GGA-PBE run on SnWO5 (Pmn21), -3.6% strain along [001], no Poisson relaxation finished: mean electron mass = 0.73 electron masses
r²SCAN run on Sr2TiPbO6 (P4/mmm), under 6 GPa pressure finished: calculated band gap = 0.8 eV
BLYP run on ScBiGa2O6 (R3) finished: energy of formation = -2.0 eV per atom
GGA-PBEsol run on MnS (P63/mmc) (remark: doubtful) finished: density of states within about 0.2 eV of the Fermi level = 0.367 states/eV per atom